- hexagonal NbSmB4 (P6/mmm, hexagonal), (11-24) face: r2SCAN surface energy per unit area 2.46 J/m2
- zinc-blende boron nitride: DD-r2SCANH DD-r²SCANH direct–fundamental gap difference Eg,dir − Eg 4.89 eV